PBEsol predicts that Ga6N5P (space group P3m1) has a volume per atom of 12.6 Å^3/atom. PBE predicts that Sn3STe2 (space group P-3m1) (-1% [0001] uniaxial strain) (remark: without LO-TO splitting) has a highest-frequency Γ mode without LO–TO splitting of 173 cm^-1. PBEsol gives 2H-gallium phosphide (+1% [1-100] uniaxial strain) a mean lateral strain ε_lat of -0.213 %. When SiC (P63mc) is measured, the band gap is 3.26 eV (4H, indirect). GW (G0W0@PBEsol) gives 4H-silicon carbide a calculated Eg of 3.13 eV. r2SCAN gives kappa-Fe3AlC (space group Pm-3m) a near-Fermi-level density of states (DOS, window half-width ≈ 0.2 eV) of 0.762 states/eV per atom, a spin polarization around the Fermi energy of -53.32 % and a largest on-site spin moment of 2.106 Bohr magnetons. MACE-MPA-0 (machine-learned potential) gives ordered CdS0.75Se0.25 (space group P3m1) a heat of formation of -0.64 eV atom⁻¹. LDA gives a freestanding sheet of ordered Sn0.5Ge0.5Se (uniaxial ε = +1% along the shortest lattice translation) a lowest Γ-point phonon frequency excluding acoustic modes (imaginary reported as negative) of 61.94 cm^-1. PBEsol gives HfZrTiO6 (space group P3m1) an effective mass of electrons of 1.85 mₑ. LDA predicts that ordered W0.75Mo0.25O3 (space group I4mm) (+1% [110] uniaxial strain) has a mean lateral strain ε_lat of -0.356 %. PBEsol predicts that FeCoAs2 (space group Pmn21) has a volume per atom of 12.8 Å^3/atom. PBEsol predicts that Sr2TiNbO6 (space group P4/mmm) (+0.75% shear, axes [110] and [001]) has a near-Fermi-level density of states (DOS, window half-width ≈ 0.2 eV) of 0.208 states/eV per atom, an E(ε) − E(0) of 0.189 meV per atom and a tangential stress of 0.651 GPa. SevenNet-l3i5 (machine-learned potential) predicts that Pt3PdSi4 (space group Pm) (biaxially strained by +3.6% in the (100) plane) has a volume per atom of 15.9 Å^3/atom. PBEsol gives Hf2VRu3Si3 (space group Amm2) a volume per atom of 14.6 Å^3/atom. PBEsol predicts that yavapaiite-type BaMoP2O8 (-1% [001] uniaxial strain) has a maximum distance from Ba to its first-shell neighbors of 3.154 Å and a mean lateral strain ε_lat of 0.263 %. PBE+D3(BJ) gives BiSbSe2 (space group P3m1) a heat of formation of -0.30 eV atom⁻¹. PBE+D3(BJ) gives ordered Na0.5Li0.5H (space group P4/mmm) (+2% biaxial strain parallel to (001), zero out-of-plane strain) a calculated Eg of 3.68 eV. RPBE predicts that ordered Mg0.5Zn0.25Cd0.25O (space group P-4m2) (uniaxially strained by +2% along [110], zero transverse strain) has a calculated minimum vertical band gap of 1.346 eV. PBE gives FePO4 (space group Cmcm) (+2% biaxial strain in the (001) plane, other dimensions held) a magnetization M of 0.82 μB per atom. HSE06@PBE predicts that PbZnSnSe4 (space group I-4) has a calculated Eg of 1.15 eV. PBE predicts that RuCu3 (space group C2/m) (on the lattice of CoCu3) has a near-Fermi-level density of states (DOS, window half-width ≈ 0.2 eV) of 0.515 states/eV per atom and an average vF of 4.139 10⁵ m/s. MACE-MPA-0 (machine-learned potential) gives TiVO4 (space group P-421m) a volume per atom of 10.5 Å^3/atom. r2SCAN predicts that BC2N (space group P2221) has an ε∞ (isotropic average) of 5.489. WC predicts that LiRhPtBi (space group F-43m) (P = 9 GPa) has an average vF of 3.125 10⁵ m/s. MACE-MPA-0+D3(BJ) (machine-learned potential) gives In3AlGa2P3As3 (space group P31m) (P31m-type order, 33% pairs of dissimilar atoms) a heat of formation of -0.24 eV atom⁻¹.